The (21-30) surface of Na3Ca3InP4 (P63mc) (ending in Na (out of NaCa) over Ca, Na (out of NaInP), P, P, NaCa, P, InP (out of NaInP), Ca (out of NaCa) and NaCa, from the bulk band edges) was studied in r2SCAN meta-GGA, where its ionization potential (IP) equals 2.63 eV. Within r2SCAN meta-GGA, the (100) surface of Ca3Ga2As4 (Pnnm) (ending in half a plane of Ca over Ga, from the bulk band edges) is found to have an ionization potential (IP) of 3.57 eV.